Calculated properties

Rb2Au2ZrSe4 (C222) / r²SCAN+rVV10 / b-axis electron effective mass: 0.25 m_e / effective mass of electrons along the crystallographic a axis: 0.28 m_e / m$_e$*[001]: 0.31 m_e
cobalt thiogallate (CoGa$_2$S$_4$) (No. 121) / r2SCAN meta-GGA / in-plane electron effective mass m*$_{ab}$: 3.7 m_e / m$_e$*[001]: 2.2 m_e
C12H12CoN8O2 (P21/c) / r²SCAN+rVV10 / electron effective mass along a direction 6° from the reciprocal axis c*: 6.7 m_e / b-axis electron effective mass: 20 m_e / m$_e$* (6° from [100]): 28 m_e
GdPuBr$_6$ (No. 5) / r²SCAN+rVV10 / b-axis electron effective mass: 45 m_e
Sr$_5$Ca$_3$Mn$_7$TiO$_{24}$ (No. 8) / r²SCAN+U / m$_e$*[001]: 0.33 m_e / effective mass of electrons along the crystallographic a axis: 0.62 m_e / b-axis electron effective mass: 0.63 m_e
Rb$_2$SeBr$_4$Cl$_2$ (No. 139) / r²SCAN+rVV10 / in-plane electron effective mass m*$_{ab}$: 0.37 m_e / m$_e$*[001]: 0.63 m_e
TlAc(SeO$_3$)$_2$ (No. 148) / r2SCAN meta-GGA / in-plane electron effective mass m*$_{ab}$: 0.90 m_e / m$_e$*[001]: 1.8 m_e
C$_{18}$H$_{13}$Br$_2$Cl (No. 5) / r²SCAN+rVV10 / b-axis electron effective mass: 2.4 m_e / m$_e$*[001]: 20 m_e